crystal; symmetry; system; method; remark; log₁₀(N_vac/N_host) for a trapped O fraction of 0.5 at T = 100 °C; log₁₀(N_vac/N_host) for a trapped O fraction of 0.5 at T = 400 °C; log₁₀(N_vac/N_host) for a trapped O fraction of 0.5 at T = 800 °C
nickel monosilicide; #62; bound O–vacancy pair, with the vacancy on the Si site,; DFT (r2SCAN); not checked against measurements; -15.1; -8.4; -5.3